DFT results

Crystal, Theory, Remark, Longest Co-P bond length in the adsorbate [Å], Longest F-P bond length in the adsorbate [Å], Co-H bond length of the adsorbed species [Å]
adsorbed CoH(PF₂)(PF₃)₂ on Al/Co-terminated CoAl(110), rev-vdW-DF2, "the program warned about an electronic state; some starts fell apart, so it may be short-lived", 2.20, 1.65, 1.69